| compound | symmetry | functional | result |
|---|---|---|---|
| monoclinic Cs2F12KMn3 | C2/c, No. 15 | r²SCAN+U | stiffness coefficient c46 0.6 GPa |
| SrS2O6 | R3 | r²SCAN+rVV10 | stiffness coefficient c11 31.6 GPa; stiffness coefficient c12 21.3 GPa; stiffness coefficient c13 -1.5 GPa; stiffness coefficient c33 14.9 GPa; stiffness coefficient c44 2.2 GPa; stiffness coefficient c14 -1.2 GPa |
| monoclinic LuMoO4 | C2/c, No. 15 | r²SCAN+U | stiffness coefficient c46 -7.5 GPa |
| weberite-type NbO7Pr3 | - | r²SCAN | stiffness coefficient c44 66.5 GPa; stiffness coefficient c55 101 GPa; stiffness coefficient c66 72.6 GPa |